Calculated properties

- strontium calcium mercury sulfide (Sr8CaHg7S16) in P-1: HSEsol theoretical Eg 2.8 eV
- SrPbO2 in Pmmn: HSE theoretical Eg 2.0 eV
- intermetallic PrFeCo4 in P-6m2: r²SCAN (remark: 4f levels left out) theoretical Eg 0.0 eV
- cadmium zinc telluride (CdZn4Te5) in P3m1: HSE theoretical Eg 1.9 eV
- sodium silver gadolinium bromide (Na2AgGdBr6) in C2: r²SCAN+rVV10 theoretical Eg 2.5 eV
- BaCd(SeO3)2 in Pnma: HSE theoretical Eg 4.6 eV
- barium magnesium cadmium telluride (BaMg3Cd8Te12) in P1: HSEsol theoretical Eg 1.8 eV
- TiGeO4 in Cmmm: HSE theoretical Eg 2.9 eV
- Cu2WSe4 in I-42m: DD-r²SCANH with spin-orbit coupling theoretical Eg 2.1 eV
- titanium gallium antimonide (Ti10Ga3Sb3) in P-62m: r²SCAN theoretical Eg 0.0 eV
- trigonal Na3InCl6: HSE theoretical Eg 5.4 eV
- CdRh2O4 in Fd-3m: r²SCAN theoretical Eg 1.3 eV